Simulation summary

Calculations on the band of the bend of OH bonded to Si (mixed with the Si-O stretch of OH bonded to Si; motion of the slab's own bonds; the 2nd highest in wavenumber of 3 such; one mode per cell) at the reacting site before the step O-H* + O-Si(nPr)Cl2* → (O)2Si(nPr)Cl* + HCl (earlier: Si(nPr)Cl3 binds at O-H and loses Cl as HCl) on SiO2 (amorphous, surface OH: 4.1 nm⁻²) (1.5 nm² supercell) with GGA-PBEsol (remark: not checked against measurements; one small patch, and a learned potential made the glass) yield an infrared intensity (per cell, field normal to the surface) of 120 km/mol.